r2SCAN with independent particles and HSE06's gap run on rhombohedral Sr5Ru3H16 (space group R3m), gap: HSE06, wavelength: 589, thickness: 500 finished: spread of the onset of absorption between polarisations = 0.18 eV, absorption coefficient at 589 nm = 0.00 per μm, limiting solar efficiency of a film 500 nm thick = 5.7 %, electronic permittivity by independent particles = 4.24